Computed values

Crystal; Space group; Functional; DOS within ~0.2 eV of EF [states/eV per atom]; Average Fermi velocity [10⁵ m/s]
AlNi2Mo; Fm-3m; DFT (LDA); 0.802; 3.352